Calculated properties

Formula	measured	Method	Remark	Result
interface of Al0.5625Ga0.4375As0.5Sb0.5 with In0.125Al0.1875Ga0.6875As0.5625Sb0.4375 grown on InP(001)	-	HSE06+SOC	-	electron barrier from the first layer into the second -0.485 eV; hole barrier from the first layer into the second -0.185 eV; calculated first layer's gap 1.529 eV; calculated second layer's gap 0.858 eV
interface of InAlAs (In content 6.25%) with AlGaAs (Al content 37.5%) grown on GaAs(001)	-	HSE06+SOC	-	electron barrier from the first layer into the second 0.183 eV; hole barrier from the first layer into the second -0.293 eV; calculated first layer's gap 1.923 eV; calculated second layer's gap 1.812 eV
In0.4375Al0.25Ga0.3125P/Ge on GaAs(110)	-	HSE06+SOC	this method failed a lab check: barrier for electrons	electron barrier from the first layer into the second -0.332 eV
AlAs0.375P0.625/AlP on GaAs(001)	-	HSE06+SOC	-	electron barrier from the first layer into the second -0.159 eV; hole barrier from the first layer into the second 0.149 eV; calculated first layer's gap 1.895 eV; calculated second layer's gap 1.886 eV
interface of β-(Al0.625Ga0.375)2O3 with β-(Al0.375Ga0.625)2O3 grown on β-(Al0.375Ga0.625)2O3(−201)	-	a dielectric-dependent hybrid+SOC	-	electron barrier from the first layer into the second -0.477 eV; calculated first layer's gap 6.578 eV; calculated second layer's gap 5.946 eV
interface of In0.375Al0.5Ga0.125Sb with InAsSb (Sb content 62.5%) grown on InP0.375Sb0.625(001)	-	HSE06+SOC	a layer has next to no gap	electron barrier from the first layer into the second -0.931 eV; hole barrier from the first layer into the second -0.107 eV; calculated first layer's gap 1.016 eV; calculated second layer's gap -0.023 eV
interface of InP with InAs grown on InAs(001)	the interface of InP with InAs: conduction band offset = 0.5 eV (InP's edge is the higher)	HSE06+SOC	-	electron barrier from the first layer into the second -0.476 eV; hole barrier from the first layer into the second -0.233 eV; calculated first layer's gap 1.008 eV; calculated second layer's gap 0.300 eV
interface of InAs with GaAsSb (Sb content 93.75%) grown on InAs(001)	-	HSE06+SOC	-	electron barrier from the first layer into the second 0.802 eV; hole barrier from the first layer into the second -0.555 eV; calculated first layer's gap 0.300 eV; calculated second layer's gap 0.548 eV
interface of KNbO3 with PbTiO3 grown on PbTiO3(001)	-	a dielectric-dependent hybrid+SOC	this method failed a lab check: barrier for electrons	electron barrier from the first layer into the second 0.535 eV
interface of GeSn (Sn content 6.25%) with InGaP (In content 37.5%) grown on Ge(110)	-	HSE06+SOC	this method failed a lab check: barrier for electrons	electron barrier from the first layer into the second 0.343 eV
Al0.3125Ga0.6875N/GaN on Al0.4375Ga0.5625N(0001)	-	HSE06+SOC	-	electron barrier from the first layer into the second -0.343 eV; calculated first layer's gap 3.898 eV; calculated second layer's gap 3.282 eV
In0.625Ga0.375As0.875P0.125/In0.5Ga0.5As on In0.5625Al0.4375As(110)	-	HSE06+SOC	-	electron barrier from the first layer into the second -0.007 eV; hole barrier from the first layer into the second -0.037 eV; calculated first layer's gap 0.647 eV; calculated second layer's gap 0.602 eV